Simulation summary

compound, symmetry, case, method, remark, work function Φ [eV]
LaAg3Zn2 (10-10), "P63/mmc, hexagonal", t_film = 7.9 Å, DFT (r2SCAN), "doubtful: the cells may differ in a second way, such as a distortion that only some of them made, so their differences needn't come from the stated change", 4.16
ZrAg2, I4/mmm, "(100) surface, 8.8 Å film", TM, -, 4.04
CaMgIn (10-10), "P-62m, hexagonal", t_film = 13.8 Å, vdW-DF2, -, 2.59
MnNi3, P63/mmc, "(0001) surface, 8.1 Å film", DFT (PBEsol), -, 5.00
Mg3Y3CuGe2 (10-10), "P-62m, hexagonal", t_film = 12.4 Å, hybrid DFT (HSE06), -, 3.00
LaHfGe3 (11-20), "P63/mmc, hexagonal", t_film = 6.4 Å, hybrid DFT (HSE06), -, 4.25
IrCo2AgAl4 (11-20), "R-3m, rhombohedral", t_film = 10.4 Å, DFT (PBEsol), -, 4.88
Ta2NbMo3, P4/mmm, "(110) surface, 9.0 Å film", TASK, -, 4.24
Sc2WBiO8 (0 1 0), "Cmmm, orthorhombic", t_film = 10.3 Å, DFT (PBEsol), -, 6.05
Ba3LaO4 (0 1 0), "C2/m, monoclinic", t_film = 5.7 Å, DFT (PBEsol), -, 2.29
Mg7Pd2Ag (11-20), "P3m1, trigonal", t_film = 6.9 Å, DFT (r2SCAN), doubtful: the cell's symmetry or starting geometry may have kept it from a lower structure, 3.88
Ir4InSe8 (0 0 1), "F-43m, cubic", t_film = 10.6 Å, DFT (r2SCAN), -, 5.29
Y2RhGa3, -, "(10-10) film, about 14 Å thick (on the ordered crystal's own axes), with Al for the outermost Ga", DFT (PBEsol), -, 3.16
TaCo6Si6, P6/mmm, "(10-11) surface, 3.6 Å film", DFT (PBEsol), -, 4.87
Mg5AgIn4 (1 1 0), "P4/mmm, tetragonal", t_film = 6.9 Å, DFT (LDA), -, 3.86
ScNiP (0 1 0), "Pnma, orthorhombic", t_film = 5.6 Å, DFT (r2SCAN), -, 3.98